Task: estimate the DFT (LDA) result for the P_As defect in As1 I1 Te1 (space group C2/m) (1 in 12) (remark: doubtful: it includes the strain energy of another functional's geometry).
Answer: substitution energy 0.4 eV

Q: What does rVV10 give for Lu substituting for Sb in tetradymite-type Sb2SeTe2 (1 in 14)?
A: The substitution energy is -3.2 eV.

Task: estimate the DFT (LDA) result for the Te_I defect in Br2 I1 Zr1 (space group Ama2) (1 in 8).
Answer: substitution energy 0.7 eV

Q: What does r2SCAN+SOC give for Zn substituting for Ga (site 3 of 4) in Ga4Al3AsSb6 (space group Cm) (1 in 12) (remark: doubtful: it includes the strain energy of another functional's geometry)?
A: The substitution energy is 0.5 eV.

Q: What does DFT (LDA) give for the Ga_Si defect (site 6 of 9) in C1 Si9 Sn2 (space group P3m1) (1 in 27) (remark: doubtful: it includes the strain energy of another functional's geometry)?
A: The substitution energy is 0.1 eV.

Q: What does DFT-PBEsol give for Pb substituting for Ge in TaGe2 (space group P3212) (1 in 18)?
A: The substitution energy is 2.0 eV.

Task: estimate the DFT-r2SCAN result for Nb substituting for Mo (site 6 of 7) in Ti3Mo13 (space group Amm2) (1 in 26).
Answer: substitution energy 0.0 eV

Task: estimate the DFT-r2SCAN result for the Ge_V defect in O7 V2 Y2 (space group Fd-3m) (1 in 8).
Answer: substitution energy 2.2 eV